Calculations on a pair made of an O self-interstitial and an O self-interstitial (O_i–O_i) in A-La2O3 (lowest-energy configuration for each charge state) with r²SCAN (remark: the pair may not be bound; not checked against measurements) yield a lowest eigenvalue of the elastic dipole tensor in charge state 0 (positive for lattice expansion) of 12.6 eV, an intermediate principal elastic dipole component, charge 0 (sign convention: positive = expansive) of 14.1 eV and a largest eigenvalue of the defect force-dipole tensor at charge 0 (positive when the defect expands the lattice) of 21.8 eV.
With r2SCAN+rVV10, we obtain for one Mg atom on free-standing monolayer h-BN with a six-atom hole (one ring) whose 6 rim atoms each carry one H (where it lands) (remark: this method missed its lab check) an absolute out-of-plane displacement from the sheet mid-plane of 2.99 angstrom.
Calculations on the reaction Zr* + F* + Ga(NMe2)3(g) → Zr(NMe2)* + GaF(NMe2)2(g) at a top Zr atom (originally bonded to 6 F) on β-ZrF4 (-111) surface (1.80 nm² supercell) with rev-vdW-DF2//r2SCAN+rVV10 (remark: not checked against measurements) yield an energy change on ligand uptake of 0.08 eV.
With HSE06, we obtain for Si dangling bond (two Si and one O back bonds) near the interface of Al2O3 on Si(001) with a SiO2 interlayer (top interface SiO2/Si(001), no. 1, 0.6 Å on the Si side) (remark: one site in one model; this method missed its lab check) a 29Si isotropic hyperfine interaction at the main spin-bearing atom, charge state 0 of -452.4 MHz.